| compound | symmetry | system | theory | remark | result |
|---|---|---|---|---|---|
| dyscrasite (Ag<sub>3</sub>Sb) | Pmm2 | biaxially strained by +2% in the (100) plane, cell otherwise fixed | r2SCAN | - | near-Fermi-level density of states (DOS, window half-width ≈ 0.2 eV) 0.317 states/eV per atom; mean biaxial stress (tension positive) 3.093 GPa |
| Cd3SnSe3Te | P3m1 | - | r2SCAN | without LO-TO splitting | highest optical phonon frequency at Γ 178 cm-1 |
| Hf3TiO8 | I-42m | - | PBE | - | cell volume per atom 11.1 A^3/atom |
| GeSi<sub>5</sub>N<sub>8</sub> | Pm | - | PBEsol | - | calculated smallest direct gap 4.148 eV |
| Fe<sub>4</sub>BaSb<sub>12</sub> | Im-3 | - | RPBE | doubtful | near-Fermi-level density of states (DOS, window half-width ≈ 0.4 eV) 0.509 states/eV per atom; spin polarization P close to the Fermi level -73.30 % |
| W<sub>2</sub>NbCN<sub>2</sub> | C2 | - | LDA | - | near-Fermi-level density of states (DOS, window half-width ≈ 0.2 eV) 0.296 states/eV per atom |
| InNi<sub>2</sub>Ge | Fm-3m | - | RPBE | - | near-Fermi-level density of states (DOS, window half-width ≈ 0.2 eV) 0.427 states/eV per atom; average Fermi velocity 5.615 10⁵ m/s |
| MnPd<sub>2</sub>Co<sub>2</sub> | R3m | biaxially strained by +1.2% in the (0001) plane | PET-OMat-S (machine-learned potential) | - | cell volume per atom 13.6 A^3/atom |
| WTaS<sub>4</sub> | P-6m2 | - | LDA | - | incompressibility 70 GPa |
| SnZrPb<sub>2</sub>O<sub>6</sub> | I4/m | - | PBE | - | effective mass of electrons 0.31 m_0 |
| PtS2 | - | sheet | HSE06 | - | calculated bandgap 2.62 eV |
| BaFe2O4 | P6322 | - | PBE | - | net spin moment 0.00 μB/atom |
| Pd<sub>4</sub>GeSi<sub>3</sub> | R3 | using the Ni<sub>4</sub>GeSi<sub>3</sub> cell parameters | PBE | - | near-Fermi-level density of states (DOS, window half-width ≈ 0.2 eV) 0.265 states/eV per atom |
| In<sub>4</sub>BrClI<sub>2</sub> | Cm | P = 0.5 GPa | r2SCAN | - | cell volume per atom 33.7 A^3/atom |
| CoNi | Imma | - | PBEsol | - | formation enthalpy 0.01 eV/atom |
| NbSi2CGe2 | P3m1 | - | PW91 | doubtful: it includes the strain energy of another functional's geometry | formation enthalpy 0.26 eV/atom |